DFT results

CoRhRu (P3m1) by WC (remark: doubtful: it includes the strain energy of another functional's geometry) -> energy of mixing ΔE_mix (reference states: RuCo2 and RuRh2, both in space group P-3m1) 20.48 meV per atom